Relaxed structures from a DFT study of interstitial H near the interface of Al2O3 on cation-terminated In0.5Ga0.5As(001)

They can include metastable forms and reference structures, such as a clean host or a free molecule. Learned potentials proposed many of the starting structures, and made any amorphous part.

A periodic cell (Al58As48Ga28H3In28O98, charge +1), relaxed in r2SCAN:
263
Lattice="11.849 0 0 0 11.7451 0 0.4268 0.5867 31.418" pbc="T T T"
In 6.54 5.632 0.022
In 0.474 0.114 0.061
Ga 9.109 3.137 0.107
O 7.896 10.602 0.136
Ga 2.673 3.314 0.242
In 11.445 6.608 0.277
In 6.147 0.065 0.459
Ga 2.924 9.171 0.863
Ga 8.992 9.281 0.855
As 4.397 4.746 1.516
As 7.662 1.814 1.663
As 10.273 4.716 1.667
As 7.55 7.472 1.747
As 1.696 1.67 1.827
As 1.562 7.47 1.834
As 10.565 10.785 1.891
As 4.439 10.633 2.01
In 0.067 3.223 3.118
In 5.938 3.273 3.074
Ga 9.037 0.372 3.224
Ga 3.122 6.086 3.187
Ga 8.899 6.079 3.243
In 6.018 8.966 3.282
In 0.099 9.119 3.316
Ga 3.023 0.353 3.393
As 1.707 4.639 4.635
As 7.654 10.545 4.625
As 4.477 1.805 4.718
As 10.326 1.846 4.714
As 7.536 4.634 4.691
As 4.351 7.597 4.731
As 10.312 7.578 4.677
As 1.703 10.552 4.793
In 6.053 0.25 6.125
In 0.112 6.131 6.109
Ga 8.976 9.082 6.127
In 11.904 0.316 6.155
Ga 3.055 3.222 6.154
Ga 8.937 3.234 6.176
In 5.991 6.139 6.162
Ga 3.045 9.086 6.22
As 7.607 1.733 7.64
As 1.685 1.759 7.627
As 4.403 4.675 7.643
As 10.335 4.694 7.611
As 1.669 7.604 7.639
As 7.593 7.636 7.611
As 4.434 10.565 7.634
As 10.323 10.555 7.614
Ga 3.049 0.283 9.076
Ga 8.973 0.268 9.089
In 6.006 3.204 9.098
In 11.916 3.213 9.087
Ga 3.042 6.141 9.078
Ga 8.973 6.17 9.05
In 6.003 9.087 9.104
In 11.914 9.087 9.08
As 1.66 4.708 10.544
As 7.617 4.709 10.54
As 1.664 10.566 10.544
As 4.405 1.74 10.57
As 10.338 1.728 10.574
As 4.41 7.584 10.563
As 10.329 7.603 10.555
As 7.604 10.554 10.569
In 6.036 0.302 12.036
Ga 3.017 3.232 11.968
Ga 8.983 3.247 11.99
In 6.032 6.149 12.049
In 11.927 6.153 12.041
Ga 3.004 9.052 11.956
Ga 8.961 9.062 11.995
In 11.934 0.267 12.059
As 4.4 10.481 13.391
As 1.661 1.828 13.474
As 7.62 1.841 13.491
As 10.385 4.638 13.526
As 4.38 4.676 13.466
As 7.67 7.582 13.544
As 1.623 7.67 13.525
As 10.294 10.506 13.482
Ga 3.068 0.279 14.74
Ga 8.997 0.326 14.874
Ga 2.954 6.102 14.877
In 6.107 9.183 14.885
In 5.881 3.168 14.973
Ga 9.068 6.099 15.004
In 11.945 3.221 15.103
In 11.774 9.017 15.05
As 4.366 7.684 16.241
As 1.544 10.762 16.187
As 7.478 10.831 16.331
As 4.473 1.463 16.356
As 7.72 4.459 16.406
As 10.395 1.576 16.495
As 1.754 4.728 16.507
As 10.358 7.456 16.696
H 4.843 6.843 17.424
Ga 2.812 9.143 17.389
Ga 8.774 9.181 17.503
Ga 3.077 2.936 17.645
Ga 8.916 2.78 18.001
In 7.009 6.257 18.019
In 0.436 0.507 18.058
O 1.519 8.028 18.162
In 6.077 0.433 18.317
In 0.485 6.216 18.325
O 7.355 8.21 18.376
O 1.628 2.155 18.594
O 7.867 1.502 18.935
O 4.367 3.362 18.937
H 9.608 3.748 18.999
O 2.797 10.064 19.085
O 8.752 10.191 19.139
O 3.457 6.077 19.501
O 4.33 0.733 19.602
Al 1.356 9.003 19.609
O 5.729 10.284 19.672
O 0.762 4.657 19.772
Al 4.63 4.863 19.787
O 6.161 5.818 19.847
Al 7.223 9.338 19.78
O 11.504 9.361 19.834
O 11.683 11.788 19.979
Al 1.174 2.983 20.086
Al 10.21 10.676 20.149
Al 4.037 10.816 20.149
O 11.812 6.985 20.468
Al 4.398 2.272 20.593
Al 8.036 1.496 20.764
O 11.482 2.533 20.815
O 6.3 2.226 20.896
O 2.298 8.338 20.948
Al 3.145 6.837 20.997
O 9.599 0.516 21.125
O 2.632 2.955 21.089
O 7.231 8.229 21.192
Al 0.49 5.542 21.262
Al 11.027 8.366 21.345
O 4.785 4.051 21.377
Al 6.239 6.739 21.421
O 9.613 9.567 21.422
O 8.591 3.124 21.503
Al 11.448 0.885 21.663
O 3.214 10.635 21.798
Al 6.736 3.706 21.927
O 7.366 11.935 21.918
Al 10.321 3.313 21.952
O 2.164 5.682 21.978
O 4.588 6.952 21.997
O 4.332 1.209 22.175
O 10.987 4.935 22.239
O 1.282 0.949 22.391
Al 3.099 4.102 22.443
O 6.958 5.45 22.394
O 9.924 7.409 22.47
Al 8.528 8.576 22.509
O 0.368 9.071 22.519
Al 2.186 9.261 22.476
Al 6.009 1.091 22.627
Al 9.005 11.508 22.819
Al 2.899 12.117 22.829
O 10.889 11.455 23.037
O 11.04 2.319 23.238
O 6.542 2.701 23.366
Al 10.302 6.053 23.506
O 1.631 3.769 23.605
O 2.911 8.112 23.639
O 4.191 4.761 23.705
O 8.576 9.981 23.68
Al 1.084 2.075 23.805
Al 3.836 6.571 23.832
O 7.632 7.701 23.827
Al 11.835 10.238 23.824
O 8.858 1.187 23.949
Al 7.291 6.007 24.081
O 1.824 10.348 24.067
O 8.976 5.191 24.253
O 6.197 0.462 24.382
O 2.828 1.302 24.364
O 11.786 6.377 24.44
Al 7.352 1.785 24.618
Al 1.211 5.122 24.74
O 5.327 6.822 24.736
Al 10.34 1.681 24.903
Al 8.199 8.949 25.107
Al 2.432 8.996 25.104
O 12.12 1.455 25.235
Al 5.071 4.63 25.25
O 11.046 9.559 25.237
O 6.828 4.781 25.265
O 2.661 5.955 25.256
O 6.381 9.546 25.395
O 9.497 7.566 25.554
Al 8.568 4.142 25.719
Al 11.433 7.779 25.714
O 10.269 3.361 25.777
Al 3.719 1.457 25.896
Al 5.424 8.164 25.909
Al 6.1 11.223 25.86
O 4.661 3.013 25.971
O 7.858 2.523 26.082
O 1.273 8.323 26.216
O 3.757 8.762 26.22
O 9.772 0.498 26.268
O 1.066 4.305 26.313
O 4.591 11.793 26.543
O 8.616 9.701 26.703
Al 10.309 10.508 26.707
Al 0.762 1.049 26.848
O 4.562 5.351 26.904
Al 2.651 5.105 27.032
O 2.418 1.489 27.131
Al 11.446 3.667 27.093
O 11.168 6.568 27.053
Al 9.403 6.65 27.061
O 6.604 7.466 27.084
O 12.118 11.174 27.065
O 6.967 12.052 27.206
O 8.759 5.036 27.265
Al 8.484 1.268 27.372
Al 2.624 8.097 27.603
Al 4.888 3.656 27.745
O 11.569 2.07 27.871
O 1.943 6.454 27.986
Al 7.652 8.832 28.043
Al 5.629 6.325 28.13
O 3.135 3.808 28.215
O 10.841 9.449 28.215
O 4.193 7.555 28.403
O 6.072 9.705 28.438
Al 5.437 12.095 28.363
O 4.939 2.083 28.474
O 8.84 2.655 28.548
O 6.299 4.606 28.477
Al 12.133 6.206 28.454
O 8.886 7.461 28.471
Al 12.229 10.416 28.626
Al 8.045 4.211 28.729
O 11.772 4.495 28.689
O 1.978 9.523 28.692
Al 3.105 1.95 28.767
O 9.256 12.036 28.814
Al 10.564 1.42 29.228
O 3.731 11.897 29.153
Al 5.21 8.561 29.434
Al 10.011 8.472 29.468
O 8.451 9.495 29.531
O 6.206 7.11 29.747
O 11.452 7.183 29.684
O 11.761 11.776 29.721
Al 3.039 10.47 29.768
Al 8.096 11.155 29.795
O 6.539 12.02 29.835
O 1.739 2.133 29.922
Al 0.653 3.537 30.026
O 8.344 4.746 30.442
O 10.906 2.679 30.576
O 4.193 9.374 30.589
H 4.144 3.255 30.693
O 1.502 4.655 31.072
O 10.474 8.813 31.188
O 2.147 10.775 31.252

A periodic cell (Al58As48Ga28H3In28O98, charge +1), relaxed in r2SCAN:
263
Lattice="11.849 0 0 0 11.7451 0 0.4268 0.5867 31.418" pbc="T T T"
In 6.539 5.631 0.022
In 0.465 0.123 0.057
Ga 9.106 3.142 0.106
O 7.897 10.613 0.136
Ga 2.668 3.315 0.235
In 11.452 6.604 0.275
In 6.148 0.07 0.462
Ga 8.991 9.284 0.846
Ga 2.915 9.176 0.863
As 4.403 4.733 1.513
As 7.671 1.811 1.665
As 10.28 4.711 1.663
As 7.559 7.467 1.742
As 1.704 1.663 1.822
As 1.57 7.461 1.831
As 10.57 10.779 1.887
As 4.445 10.624 2.007
In 0.073 3.211 3.112
In 5.945 3.264 3.073
Ga 9.044 0.361 3.222
Ga 3.133 6.073 3.181
Ga 8.907 6.069 3.238
In 6.023 8.954 3.275
In 0.103 9.108 3.309
Ga 3.031 0.342 3.388
As 1.723 4.618 4.625
As 7.668 10.522 4.618
As 4.492 1.785 4.713
As 10.342 1.826 4.711
As 7.553 4.615 4.688
As 4.368 7.575 4.726
As 10.327 7.558 4.671
As 1.716 10.531 4.785
In 6.069 0.225 6.115
In 11.919 0.291 6.149
Ga 3.07 3.198 6.145
In 0.13 6.105 6.097
Ga 8.99 9.055 6.12
Ga 8.953 3.21 6.171
In 6.009 6.117 6.158
Ga 3.058 9.058 6.21
As 1.708 1.727 7.619
As 7.63 1.698 7.631
As 4.422 4.646 7.633
As 10.364 4.66 7.602
As 1.69 7.567 7.63
As 7.621 7.601 7.609
As 4.457 10.529 7.62
As 10.344 10.519 7.604
Ga 9.007 6.128 9.045
Ga 3.074 0.242 9.057
Ga 8.995 0.227 9.079
In 6.027 3.17 9.081
In 11.94 3.175 9.081
Ga 3.063 6.104 9.073
In 6.023 9.049 9.092
In 11.927 9.039 9.067
As 4.437 1.691 10.548
As 1.69 4.662 10.544
As 7.655 4.656 10.522
As 1.693 10.51 10.516
As 10.367 1.68 10.564
As 4.442 7.537 10.555
As 10.361 7.552 10.562
As 7.633 10.503 10.557
Ga 3.038 9.011 11.936
In 6.079 0.266 12.016
Ga 3.054 3.174 11.951
Ga 9.008 3.188 11.984
In 6.087 6.108 12.025
Ga 8.973 9.002 11.993
In 11.962 11.942 12.03
In 11.963 6.099 12.052
As 1.693 1.75 13.446
As 4.471 4.587 13.429
As 4.432 10.452 13.354
As 7.66 1.775 13.489
As 10.392 4.591 13.521
As 1.684 7.622 13.525
As 10.317 10.449 13.462
As 7.678 7.542 13.562
Ga 3.136 11.985 14.724
Ga 3.057 6.031 14.802
In 6.063 9.138 14.891
Ga 9.02 11.994 14.883
In 5.987 3.136 15.008
In 11.913 3.085 15.045
Ga 9.046 6.009 15.024
In 11.764 8.92 15.011
As 1.511 10.734 16.111
As 4.714 7.278 16.24
As 4.541 1.398 16.349
As 1.873 4.54 16.325
As 7.501 10.749 16.334
As 10.412 1.487 16.522
As 7.731 4.451 16.496
As 10.379 7.384 16.677
H 3.96 8.071 17.35
Ga 3.139 2.838 17.647
Ga 8.791 9.115 17.556
Ga 2.571 9.276 17.594
In 6.641 6.342 17.85
Ga 8.941 2.766 17.997
In 0.587 6.002 17.994
In 0.491 0.448 18.111
O 1.45 7.931 18.231
In 6.12 0.39 18.337
O 7.394 8.166 18.424
O 1.621 2.175 18.581
O 7.88 1.501 18.944
O 4.373 3.381 18.93
H 9.709 3.679 18.989
O 2.843 10.166 19.109
O 8.72 10.199 19.161
O 3.427 6.098 19.502
O 4.375 0.77 19.62
O 0.71 4.752 19.72
O 5.745 10.303 19.682
Al 4.608 4.887 19.782
O 6.124 5.848 19.816
Al 0.977 8.505 19.811
Al 7.213 9.328 19.784
O 11.295 9.338 19.856
Al 1.164 3.056 20.048
O 11.669 11.779 20.012
Al 10.142 10.74 20.169
Al 4.054 10.854 20.168
Al 4.415 2.313 20.591
O 11.896 7.166 20.65
Al 8.037 1.538 20.772
O 11.497 2.584 20.802
O 6.311 2.273 20.9
O 2.333 8.387 20.94
Al 3.168 6.874 21.004
O 9.601 0.585 21.13
O 2.613 3.018 21.057
Al 0.498 5.611 21.249
O 7.201 8.262 21.226
O 4.775 4.083 21.373
Al 6.234 6.748 21.386
O 8.595 3.174 21.497
Al 10.899 8.491 21.48
O 9.517 9.728 21.542
Al 11.449 0.93 21.669
O 3.257 10.684 21.837
Al 10.324 3.364 21.932
Al 6.753 3.743 21.926
O 7.36 11.969 21.915
O 2.166 5.713 21.963
O 4.598 6.98 22.006
O 4.327 1.29 22.183
O 10.964 5.011 22.192
O 1.285 0.988 22.393
Al 3.095 4.135 22.433
O 6.96 5.487 22.388
O 9.84 7.484 22.509
O 0.355 9.181 22.512
Al 2.194 9.324 22.462
Al 6.008 1.135 22.623
Al 8.423 8.648 22.574
Al 2.909 0.426 22.832
Al 9.001 11.506 22.815
O 10.883 11.521 23.073
O 11.041 2.375 23.225
O 6.55 2.741 23.366
Al 10.28 6.096 23.497
O 1.619 3.811 23.594
O 2.891 8.144 23.627
O 4.179 4.792 23.703
Al 1.081 2.118 23.803
Al 3.822 6.602 23.833
O 8.516 10.034 23.758
O 8.85 1.215 23.935
O 7.586 7.739 23.884
Al 11.852 10.32 23.86
Al 7.272 6.036 24.084
O 1.83 10.389 24.087
O 8.966 5.227 24.249
O 6.182 0.499 24.378
O 2.821 1.349 24.367
O 11.768 6.417 24.424
Al 7.351 1.811 24.613
Al 1.196 5.159 24.735
O 5.301 6.838 24.756
Al 10.332 1.698 24.881
Al 2.422 9.018 25.102
O 12.112 1.477 25.224
Al 5.059 4.667 25.25
Al 8.172 8.977 25.162
O 11.038 9.595 25.238
O 6.819 4.807 25.266
O 2.646 5.987 25.255
O 6.357 9.575 25.433
O 9.487 7.601 25.572
Al 8.561 4.165 25.713
Al 11.418 7.815 25.718
O 10.26 3.382 25.765
Al 3.711 1.49 25.898
Al 5.41 8.183 25.927
Al 6.084 11.259 25.857
O 4.651 3.046 25.971
O 7.85 2.547 26.081
O 1.261 8.348 26.215
O 3.742 8.782 26.223
O 9.762 0.519 26.258
O 1.054 4.332 26.304
O 4.579 11.825 26.546
O 8.608 9.725 26.743
Al 10.297 10.535 26.717
Al 0.752 1.073 26.84
O 4.551 5.377 26.91
Al 2.641 5.127 27.028
O 11.164 6.584 27.047
O 2.407 1.512 27.131
Al 11.434 3.688 27.085
Al 9.399 6.667 27.068
O 6.603 7.484 27.092
O 12.107 11.199 27.065
O 6.955 12.077 27.206
O 8.757 5.05 27.264
Al 8.477 1.286 27.363
Al 2.618 8.12 27.602
Al 4.878 3.68 27.743
O 11.559 2.091 27.863
O 1.939 6.475 27.985
Al 5.625 6.342 28.133
Al 7.652 8.841 28.072
O 3.122 3.829 28.213
O 10.845 9.46 28.215
Al 12.129 6.221 28.447
O 4.191 7.578 28.4
Al 5.433 12.126 28.367
O 4.93 2.109 28.475
O 8.841 2.666 28.547
O 6.296 4.622 28.473
O 8.887 7.468 28.487
O 6.084 9.717 28.471
Al 12.226 10.437 28.623
Al 8.041 4.221 28.726
O 11.767 4.511 28.684
O 1.975 9.546 28.689
Al 3.096 1.971 28.766
O 9.251 12.044 28.802
Al 10.551 1.44 29.219
O 3.73 11.918 29.157
Al 5.206 8.571 29.446
Al 10.02 8.482 29.473
O 8.464 9.504 29.552
O 11.455 7.192 29.683
O 11.752 11.795 29.717
O 6.197 7.117 29.755
Al 3.037 10.488 29.77
Al 8.093 11.166 29.793
O 6.541 12.046 29.835
O 1.731 2.147 29.92
Al 0.646 3.551 30.021
O 8.339 4.749 30.441
O 10.901 2.692 30.571
O 4.183 9.386 30.592
H 4.136 3.262 30.68
O 1.497 4.664 31.073
O 10.488 8.817 31.193
O 2.142 10.786 31.253

A periodic cell (Al58As48Ga28H3In28O98, charge +1), relaxed in r2SCAN:
263
Lattice="11.849 0 0 0 11.7451 0 0.4268 0.5867 31.418" pbc="T T T"
In 6.545 5.627 0.018
In 0.478 0.11 0.057
Ga 9.113 3.133 0.103
O 7.899 10.6 0.134
Ga 2.675 3.309 0.236
In 11.451 6.604 0.276
In 6.152 0.065 0.455
Ga 2.929 9.169 0.862
Ga 8.996 9.279 0.851
As 4.4 4.743 1.513
As 7.667 1.813 1.662
As 10.276 4.713 1.664
As 7.554 7.47 1.744
As 1.7 1.667 1.825
As 1.568 7.467 1.834
As 10.569 10.784 1.887
As 4.444 10.633 2.007
In 0.073 3.222 3.112
In 5.943 3.274 3.07
Ga 9.042 0.371 3.221
Ga 3.129 6.083 3.184
Ga 8.904 6.078 3.239
In 6.023 8.966 3.275
In 0.104 9.118 3.311
Ga 3.029 0.352 3.39
As 1.712 4.638 4.631
As 7.66 10.543 4.622
As 4.484 1.805 4.714
As 10.331 1.847 4.711
As 7.541 4.633 4.689
As 4.358 7.597 4.727
As 10.318 7.577 4.671
As 1.708 10.552 4.79
In 6.061 0.253 6.118
In 11.91 0.317 6.149
Ga 3.061 3.221 6.148
In 0.116 6.13 6.103
Ga 8.984 9.081 6.121
Ga 8.943 3.234 6.173
In 6 6.144 6.157
Ga 3.051 9.084 6.213
As 7.614 1.734 7.638
As 1.69 1.759 7.622
As 4.406 4.68 7.632
As 10.342 4.694 7.61
As 1.671 7.605 7.633
As 7.608 7.633 7.609
As 4.442 10.563 7.623
As 10.327 10.557 7.607
Ga 3.055 0.277 9.06
Ga 8.982 0.269 9.087
In 6.016 3.219 9.085
In 11.921 3.211 9.084
Ga 3.041 6.139 9.068
Ga 8.985 6.167 9.057
In 6.021 9.095 9.091
In 11.915 9.089 9.072
As 4.418 1.737 10.539
As 1.66 4.712 10.546
As 7.628 4.707 10.545
As 4.425 7.581 10.538
As 1.665 10.567 10.532
As 10.345 1.73 10.574
As 10.332 7.614 10.563
As 7.618 10.553 10.568
Ga 3.016 3.204 11.934
Ga 3.039 9.063 11.915
In 6.063 0.328 12.016
Ga 8.995 3.245 12.002
In 6.054 6.178 12.037
In 11.92 6.155 12.047
Ga 8.958 9.064 12.017
In 11.937 0.264 12.058
As 4.391 10.53 13.336
As 4.436 4.623 13.427
As 1.654 1.839 13.471
As 7.64 1.835 13.497
As 10.37 4.659 13.548
As 1.661 7.695 13.526
As 10.31 10.504 13.49
As 7.653 7.6 13.569
Ga 2.757 5.854 14.645
Ga 3.073 0.295 14.727
In 6.045 9.227 14.842
Ga 9.022 0.331 14.898
In 5.948 3.174 15.019
Ga 9.021 6.084 15.05
In 11.94 3.231 15.11
In 11.772 9.005 15.067
As 1.55 10.763 16.168
As 4.498 1.447 16.341
As 7.502 10.808 16.311
As 10.388 1.616 16.514
As 7.657 4.534 16.495
As 1.782 4.74 16.539
As 10.372 7.451 16.684
As 4.695 7.878 16.677
Ga 2.781 9.143 17.404
Ga 8.792 9.163 17.527
Ga 3.104 2.902 17.641
H 5.349 8.895 17.609
In 6.584 6.404 17.889
Ga 8.89 2.839 18.019
In 0.426 0.512 18.052
O 1.488 8.044 18.17
In 6.113 0.404 18.309
In 0.44 6.242 18.34
O 7.5 8.153 18.47
O 1.63 2.159 18.578
O 7.872 1.519 18.936
O 4.368 3.348 18.941
H 9.632 3.762 19.019
O 2.773 10.083 19.096
O 8.76 10.239 19.129
O 3.405 6.044 19.511
O 4.359 0.715 19.597
Al 1.346 9.019 19.623
O 5.746 10.251 19.662
O 0.74 4.659 19.754
Al 4.602 4.852 19.799
O 6.111 5.825 19.834
Al 7.271 9.329 19.808
O 11.493 9.364 19.848
O 11.686 11.792 19.975
Al 1.171 2.988 20.071
Al 4.049 10.803 20.146
Al 10.206 10.686 20.153
O 11.796 6.983 20.472
Al 4.405 2.259 20.589
Al 8.04 1.496 20.764
O 11.488 2.534 20.814
O 6.302 2.22 20.902
O 2.291 8.334 20.949
Al 3.125 6.825 21
O 9.603 0.52 21.13
O 2.625 2.949 21.079
O 7.206 8.233 21.23
Al 0.478 5.535 21.257
Al 11.01 8.365 21.349
O 4.776 4.033 21.382
Al 6.224 6.731 21.4
O 9.584 9.562 21.413
O 8.591 3.12 21.508
Al 11.451 0.885 21.666
O 3.224 10.623 21.801
Al 6.735 3.704 21.926
O 7.368 11.929 21.916
Al 10.32 3.308 21.95
O 2.144 5.67 21.984
O 4.571 6.937 21.997
O 4.332 1.204 22.171
O 10.981 4.93 22.241
O 1.286 0.938 22.392
Al 3.093 4.091 22.441
O 6.949 5.45 22.387
O 9.918 7.412 22.481
Al 8.514 8.569 22.522
O 0.363 9.066 22.518
Al 2.185 9.254 22.479
Al 6.011 1.09 22.622
Al 9.004 11.501 22.82
Al 2.903 12.107 22.827
O 10.889 11.445 23.033
O 11.042 2.309 23.234
O 6.542 2.699 23.367
Al 10.298 6.049 23.509
O 1.632 3.756 23.608
O 2.906 8.102 23.64
O 4.185 4.752 23.705
O 8.578 9.977 23.689
Al 1.087 2.064 23.805
Al 3.835 6.563 23.825
Al 11.834 10.231 23.825
O 7.635 7.696 23.851
O 8.857 1.182 23.951
Al 7.28 6.003 24.077
O 1.823 10.339 24.068
O 8.97 5.187 24.252
O 6.196 0.459 24.38
O 2.83 1.29 24.363
O 11.784 6.369 24.443
Al 7.351 1.782 24.617
Al 1.21 5.114 24.737
O 5.325 6.814 24.731
Al 10.34 1.675 24.901
Al 8.203 8.944 25.116
Al 2.431 8.986 25.105
O 12.12 1.448 25.235
Al 5.066 4.622 25.247
O 11.048 9.555 25.241
O 6.823 4.774 25.263
O 2.66 5.947 25.257
O 6.383 9.543 25.4
O 9.504 7.563 25.562
Al 8.565 4.138 25.716
Al 11.433 7.772 25.716
O 10.268 3.356 25.774
Al 3.719 1.449 25.894
Al 5.427 8.158 25.903
Al 6.1 11.22 25.858
O 4.659 3.006 25.971
O 7.858 2.518 26.082
O 1.274 8.316 26.22
O 3.758 8.752 26.22
O 9.773 0.493 26.268
O 1.066 4.299 26.312
O 4.593 11.788 26.545
O 8.618 9.697 26.71
Al 10.311 10.503 26.709
Al 0.762 1.044 26.847
O 4.562 5.346 26.903
Al 2.65 5.099 27.029
O 2.418 1.481 27.13
Al 11.445 3.663 27.091
Al 9.406 6.643 27.064
O 11.171 6.559 27.056
O 6.602 7.462 27.084
O 12.119 11.169 27.067
O 6.968 12.047 27.206
O 8.758 5.029 27.264
Al 8.485 1.263 27.37
Al 2.626 8.09 27.603
Al 4.888 3.651 27.744
O 11.57 2.066 27.871
O 1.946 6.446 27.989
Al 7.653 8.825 28.046
Al 5.628 6.32 28.128
O 3.133 3.801 28.214
O 10.844 9.442 28.217
O 4.193 7.549 28.407
O 6.077 9.701 28.445
Al 5.438 12.091 28.361
O 4.94 2.079 28.475
O 8.842 2.649 28.55
O 6.299 4.601 28.478
Al 12.136 6.199 28.456
O 8.888 7.453 28.474
Al 12.231 10.41 28.627
Al 8.045 4.205 28.727
O 11.772 4.488 28.689
O 1.98 9.517 28.694
Al 3.106 1.944 28.764
O 9.257 12.029 28.812
Al 10.563 1.416 29.226
O 3.733 11.892 29.153
Al 5.212 8.555 29.435
Al 10.014 8.466 29.468
O 8.454 9.487 29.536
O 6.209 7.105 29.746
O 11.454 7.175 29.686
O 11.763 11.771 29.722
Al 3.042 10.464 29.768
Al 8.096 11.148 29.792
O 6.54 12.016 29.835
O 1.743 2.128 29.923
Al 0.655 3.531 30.024
O 8.346 4.741 30.44
O 10.909 2.674 30.576
O 4.196 9.369 30.591
H 4.15 3.255 30.69
O 1.503 4.65 31.071
O 10.481 8.81 31.188
O 2.151 10.772 31.253
